Simulation summary

Task: estimate the DFT (r2SCAN) result for NbVAl in Imma.
Answer: cell volume per atom 15.6 A^3/atom